Relaxed structures from a DFT study of these cases:
- the etch step (*Si)2SiCl2 + Cl2(g) → (*Si)SiCl3 + *SiCl (Cl2 breaking the Si-Si back bond; once the site has reacted with 1 HCl) on Si(100)-(2×1), with one H on each dimer atom
- the etch step Cl2(g) → Cl (held as an anion, near the surface but with no covalent bond to it) + Cl (on a further Si and a further Si), with the surface's Si-Si parted (the first reaction of Cl2 near the Si-Si back bond of (*Si)2SiCl2; once the site has reacted with 1 HCl) on Si(100)-(2×1), with one H on each dimer atom

They can include metastable forms and reference structures, such as a clean host or a free molecule. Learned potentials proposed many of the starting structures, and made any amorphous part.

A slab (Cl4H24Si56), relaxed in r2SCAN+rVV10 with the first 32 atoms held:
84
Lattice="10.8715 0 0 0 10.8715 0 0 0 27.5" pbc="T T F"
H 0.806 0.806 6.005
H 6.239 0.804 6
H 1.912 1.912 6.005
H 7.35 1.914 6
H 3.524 3.524 6.005
H 8.957 3.522 6
H 4.63 4.63 6.005
H 10.068 4.632 6
H 0.804 6.239 6
H 6.242 6.242 6.005
H 7.348 7.348 6.005
H 1.914 7.35 6
H 3.522 8.957 6
H 8.959 8.959 6.005
H 4.632 10.068 6
H 10.066 10.066 6.005
Si 0 0 6.928
Si 5.436 0 6.928
Si 2.718 2.718 6.928
Si 8.154 2.718 6.928
Si 0 5.436 6.928
Si 5.436 5.436 6.928
Si 2.718 8.154 6.928
Si 8.154 8.154 6.928
Si 4.077 1.359 8.287
Si 9.513 1.359 8.287
Si 1.359 4.077 8.287
Si 6.795 4.077 8.287
Si 4.077 6.795 8.287
Si 9.513 6.795 8.287
Si 1.359 9.513 8.287
Si 6.795 9.513 8.287
Si 8.129 0.027 9.646
Si 0.001 2.735 9.645
Si 5.462 2.693 9.644
Si 8.161 5.42 9.639
Si 2.693 5.462 9.649
Si 0.02 8.133 9.641
Si 5.421 8.148 9.643
Si 2.732 10.863 9.637
Si 4.081 4.079 10.921
Si 9.509 9.514 10.916
Si 1.391 1.379 10.959
Si 9.526 4.091 11.034
Si 6.771 6.757 10.963
Si 4.064 9.498 11.026
Si 6.795 1.366 11.091
Si 1.351 6.8 11.085
Si 0.006 0.007 12.23
Si 8.144 8.146 12.228
Si 2.77 2.751 12.299
Si 5.405 5.38 12.316
Si 8.189 2.765 12.441
Si 5.398 10.832 12.422
Si 10.834 5.453 12.468
Si 2.701 8.188 12.459
Si 9.586 1.307 13.688
Si 4.031 1.376 13.737
Si 1.383 4.017 13.717
Si 4.138 6.785 13.717
Si 9.419 6.892 13.744
Si 6.843 9.439 13.682
Si 1.261 9.595 13.739
Si 6.775 4.129 13.774
H 6.842 1.302 14.742
Si 0.509 2.195 14.928
Si 10.294 8.728 14.937
Si 8.609 10.41 14.883
Si 2.217 0.494 14.959
Si 5.794 2.344 14.952
Si 2.741 5.42 15.011
Si 7.637 5.969 14.979
Si 5.937 7.674 14.953
Cl 1.524 6.589 16.202
H 0.161 2.573 16.342
H 5.548 8.073 16.336
H 8.245 10.769 16.285
H 2.566 0.13 16.362
H 5.656 2.421 16.422
Cl 3.834 4.371 16.419
H 8.012 5.662 16.386
H 10.542 8.484 16.382
Cl 9.039 3.026 17.325
Cl 7.47 3.572 18.473
